formula	symmetry	method	CIE 1976 lightness	CIE 1976 a* coordinate	b*	C*_ab
calcium palladium zinc germanide (Ca2Pd4ZnGe3)	P-4m2	r²SCAN	84	-2	8	8
Ca5MgAu6	Immm	r²SCAN	80	2	5	5
intermetallic Ba2Ag3Ga4Al	P-4m2	r²SCAN	80	4	7	8
yttrium magnesium palladium germanide (Y3Mg3PdGe2)	P-62m	r²SCAN	75	2	-4	4
intermetallic La4AuGa3	Pmm2	r²SCAN	79	-2	2	3
ScIrSi	Pnma	r²SCAN	73	0.00	1	1
Ti3CSe3	P2_1/m	r²SCAN	68	0.00	0.00	1
intermetallic Au7Al3	P6_3mc	r²SCAN	84	1	0.00	1
Ni3Ge	P63/mmc	r²SCAN	81	-3	7	7
lanthanum copper silicide (LaCuSi2)	Cmcm	r²SCAN	79	0.00	5	5
Au4ZnIn2Sn3	P3m1	r²SCAN	90	0.00	1	1
MoCrFe4	F-43m	r²SCAN	84	-2	7	7
La3Ni3Si7	Amm2	r²SCAN	78	1	3	3
Mg3Ag	P63cm	r²SCAN	91	-1	-1	2
samarium gold arsenide (SmAuAs2)	Cmce	r²SCAN	77	-3	4	4
intermetallic ZnIn6Bi	C2/m	r²SCAN	94	0.00	-1	1